At the HSE06 on r²SCAN geometries level, an O atom (bonded to 2 In, 1 Ga and 1 Zn; 3.34 Å from the defect) at an O vacancy (charge +2; the missing O was bonded to 4 In; nearest metals In at 2.3 Å, In at 2.5 Å, In at 2.6 Å, In at 2.9 Å and In at 3.2 Å) in non-crystalline In–Ga–Zn oxide with [In]:[Ga]:[Zn] = 3:2:1 (remark: such values missed their lab check; a learned potential made the glass) shows a quadrupole coupling C_Q of ¹⁷O of -2.86 MHz.

At the r²SCAN+rVV10//rev-vdW-DF2 level, *Co(CO)₃(NO) → *Co(CO)₂(NO) + *CO on CoAl(110) (Al/Co-terminated, Co precoverage 17.6 nm⁻²) (slab area 0.91 × 10⁻¹⁴ cm² per cell) (remark: the same calculation in rev-vdW-DF2 missed its lab check on clean surfaces' barriers; the energy of spin polarization is rev-vdW-DF2's; it may split as it lands; only an estimate, as no saddle converged; the slab's lower magnetic state isn't used; further bonds break past the saddle) shows an activation barrier from the adsorbed reactant of 0.14 eV.

According to LAK ΔSCF on r²SCAN geometries, a Zn atom (neighbours O at 1.90, 1.93 and 2.08 Å; H at 1.68 Å; nearest metal Ga at 3.05 Å; 1.68 Å from the defect) at an O vacancy with one H 4.0 Å away (charge -1; as H on metal; the missing O was bonded to 2 Ga and 2 Zn; the metals nearest to the vacant site are Ga at 1.3 Å, Zn at 1.8 Å, Zn at 2.0 Å, Zn at 3.1 Å and Ga at 3.6 Å) in non-crystalline In–Ga–Zn oxide with [In]:[Ga]:[Zn] = 1:3:6 (remark: not checked against measurements; a learned potential made the glass; metals trap two of the electrons, and in HSE06 such forms are almost never as stable as charge +1; includes a lasting rearrangement of the glass; without the cell's charged background, about 0.2 eV higher per unit of positive charge) has a core-level Zn 2p binding-energy shift (relative to its element's mean in the defect-free film) of -0.38 eV.

At the PBEsol on HSE06 geometries level, Ni substituting for Ti (Ni(Ti)) in rutile O₂Ti (space group P4₂/mnm) (charge +1, spin 1/2, about C1 symmetry, nucleus: O with 1 Ni at 1.88 Å and 2 Ti at 1.90 to 2.10 Å, 2.6 Å from the atom with the most spin) (remark: this charge is never the stable one; the ground state is unsure) shows an isotropic ¹⁷O hyperfine coupling a of -1.18 MHz, an axial ¹⁷O hyperfine coupling b (A∥ = a + 2b) of -3.25 MHz, a quadrupole coupling eQVzz/h of ¹⁷O of -6.73 MHz and a net spin on the atom (in its Voronoi cell) of 0.015 electrons.

At the ωB97M-V/SMD//B3LYP-D4 with no outer waters level, [Ga(C₃H₄N₂)₂(OH)(H₂O)₃]2+ in water (octahedral, singlet, ligand bound by 2 ring N, protonated at ring N ×2; ligand, in any protonation state: imidazole) shows a lowest Wiberg bond order from Ga to the ligand's ring N of 0.46, a highest Wiberg bond order from Ga to the ligand's ring N of 0.47, a Wiberg bond order from Ga to hydroxide of 0.65, a lowest Wiberg bond order from Ga to water of 0.31 and a highest Wiberg bond order from Ga to water of 0.33.

At the hybrid DFT (HSE06) level, a Si atom (bonded to 3 Si at 2.35 to 2.45 Å; 0.0 Å from the defect's centre; 0.5 Å into the Si from the interface) at a Si dangling bond (backed by three Si) (charge -1; 0.5 Å into the Si from the interface) in a stack of SiO2 on Si(001) (remark: one small model of the interface) shows an intrinsic-atomic-orbital (IAO) charge of Si (ground state) of -0.30 e.

According to DFT (r2SCAN), Au diffusion by exchange with a vacancy in AlRu (space group Pm3̄m) (starting from Au_Al + V_Al, lowest-energy pair with Au moved to the Ru site) (remark: not checked against measurements; a structure wasn't relaxed in its final electronic state; the lowest pair isn't fully relaxed; a lower, disordered structure isn't counted; the vacancy wasn't relaxed in its final electronic state) has a solute-vacancy binding energy (positive if they attract) of 0.46 eV.

At the hybrid DFT (HSE06) level, V_O + 2 H near the a-Hf₀.₅Zr₀.₅O₂/a-SiO₂ interface (1.2 Å deep in a-Hf₀.₅Zr₀.₅O₂, measured from interface 1) (remark: one site in one model) shows a net spin moment (charge state +2) of 0.00 μB.

According to rev-vdW-DF2//r²SCAN+rVV10, the etch step (*N)2(*NH)SiCl + HCl(g) → (*N)(*NH)SiCl2 + *NH (HCl breaking the Si-N back bond (to *N)) on β-Si3N4(0001) with 6.0 NH2 and 6.0 NH per nm² (1.50 nm² cell) (remark: r2SCAN+rVV10 missed its lab check on barriers; a higher saddle may lie on the way; a proton is already shared or passed in the adsorbed state; the saddle covers only part of the step) has an activation barrier (from the adsorbed state) of 2.93 eV.

At the hybrid DFT (HSE06) level, a Cr interstitial (Crᵢ) in Dy₂O₃ (space group Ia3̄) (remark: a lower state may be missing; this method missed its lab check on levels) shows an emission width at 300 K (hole capture at charge +2) of 0.80 eV.

According to TASK, a single oxygen vacancy with an added NH unit near the amorphous Al₂O₃/amorphous InGaZnO₄ heterointerface (1.5 Å deep in a-InGaZnO₄, measured from interface 1) (remark: one site in one model; the glass itself may hold the carrier; the passivant doesn't stay bonded at the defect; includes a wider rearrangement of the stack; an unsure charge correction; the same calculation in HSE06 missed its lab check) has a transition level above valence band of amorphous InGaZnO4 (+6/+5) of 0.75 eV and a transition level above valence band of amorphous InGaZnO4 (+5/+2) of 0.74 eV.

According to optB86b-vdW on r²SCAN geometries, Ag dissolved in NNb (space group P6̄m2) (Δμi ≤ 0 and vacancy E_f ≥ 0 as the only bounds on the rich limits, no limits from other compounds) (remark: the same calculation in r2SCAN missed its lab check; this route is in doubt) has an equilibrium activation energy of diffusion by N vacancies, from its most stable site (Nb-rich) of 7.83 eV and an equilibrium activation energy of diffusion by N vacancies, from its most stable site (N-rich) of 15.84 eV.

At the r²SCAN ΔSCF on r²SCAN+rVV10 geometries level, an F atom (bonded to C of the surface) of reacted ClF3 (split into ClF (with no bond to the surface), CH3F (with CH3 from the slab, with no bond to the surface) and F (on Si)) on Si(111) slab with every first-layer Si terminated by a single CH₃ (surface concentration Γ = 0.87 nm⁻²) (remark: not checked against measurements; other products may be lower; less sure, as electrons probably drifted into a level that the hole pulls down) shows a core-level F 1s binding-energy shift (relative to F bonded to Cl in gaseous ClF3, a mean over 3 such atoms) of -1.70 eV and a final-state (screening) part of the F 1s shift (relative to F bonded to Cl in gaseous ClF3, a mean over 3 such atoms) of -0.41 eV.

At the r²SCAN with HSE06 band edges level, Ag substituting for Ge (Ag(Ge)) in alpha-quartz GeO₂ (optimal growth conditions for doping, Ag at 0 eV and Ge at -3.08 eV on a chemical-potential scale where the pure elements are 0) (remark: not checked against measurements) shows a formation energy with Fermi level at valence band top (charge +1) of 3.77 eV, a formation energy with Fermi level at valence band top (charge 0) of 5.56 eV, a formation energy with Fermi level at valence band top (charge -1) of 8.04 eV, a formation energy with Fermi level at valence band top (charge -2) of 12.32 eV and a formation energy with Fermi level in mid gap of 5.30 eV.

According to DFT (LDA), polar orthorhombic (Pca21) HfO₂ with Ti on 12.5% of the cation sites (ε = +2% (biaxial), (111) film, Hf₂₈Ti₄O₆₄ SQS supercell, uniform P reversal along the tetragonal-mediated path) (remark: not checked against measurements; the tetragonal structure is distorted) has a switching barrier of 59.4 meV per formula unit, an energy of the reversed state relative to the start, with the dopants left in place of 5.6 meV per formula unit and a spontaneous polarization (half the charge switched along c) of 51.3 μC/cm².

According to LDA on r²SCAN+rVV10 geometries, a free-standing (101) film of 5 cation layers cut from tetragonal (P42/nmc) HfO2 (indexed on a 3.6 × 3.6 × 5.2 Å cell, with 5 H2O taken up on each face per 45 Å² cell) (remark: the same calculation in r2SCAN+rVV10 missed its lab check; the bare film is only metastable; it may have no barrier to the lower form; only metastable) has an energy change from the bare film (per H2O taken up, negative if favorable) of -1.433 eV.